{"formula": "Sr2Y2Au2Se3S3", "sg": "Pm, monoclinic", "xc": "PBEsol", "remark": "doubtful: the cell and its end members may not have kept one structure", "formation energy referenced to the P21/m phases of SrYAuSe3 and SrYAuS3 [meV/atom]": 31.34}